| crystal | space group | theory | result |
|---|---|---|---|
| fergusonite lutetium orthoniobate | - | DFT-r2SCAN | electronic contribution to the dielectric constant 4.62; lowest optical phonon frequency ω_opt(Γ) 114 cm⁻¹; top of the phonon spectrum at Γ with the LO–TO correction applied 843 cm⁻¹ |
| BiTaO4 | Pnna | DFT-HSE06 | electronic contribution to the dielectric constant 4.95; lowest optical phonon frequency ω_opt(Γ) 37 cm⁻¹; top of the phonon spectrum at Γ with the LO–TO correction applied 915 cm⁻¹ |
| lithium tetrahydridoborate | P212121 | DFT-r2SCAN | electronic contribution to the dielectric constant 2.46; lowest optical phonon frequency ω_opt(Γ) 106 cm⁻¹; top of the phonon spectrum at Γ with the LO–TO correction applied 2495 cm⁻¹; mean infrared-active phonon frequency 211 cm⁻¹ |
| BaSiN2 | Cmce | DFT-r2SCAN | electronic contribution to the dielectric constant 4.90; lowest optical phonon frequency ω_opt(Γ) 78 cm⁻¹; top of the phonon spectrum at Γ with the LO–TO correction applied 1077 cm⁻¹; mean infrared-active phonon frequency 166 cm⁻¹ |
| LiTaO2 | P63/mmc | DFT-r2SCAN | electronic contribution to the dielectric constant 7.37; lowest optical phonon frequency ω_opt(Γ) 54 cm⁻¹; top of the phonon spectrum at Γ with the LO–TO correction applied 720 cm⁻¹ |
| AgInGeSe4 | I-4 | DFT-r2SCAN | electronic contribution to the dielectric constant 7.61; lowest optical phonon frequency ω_opt(Γ) 47 cm⁻¹; top of the phonon spectrum at Γ with the LO–TO correction applied 298 cm⁻¹ |
| CdSnF6 | R-3 | DFT-r2SCAN | electronic contribution to the dielectric constant 2.20; lowest optical phonon frequency ω_opt(Γ) 106 cm⁻¹; top of the phonon spectrum at Γ with the LO–TO correction applied 630 cm⁻¹ |
| K2MgBr4 | I4/mmm | DFT-r2SCAN | electronic contribution to the dielectric constant 2.75 |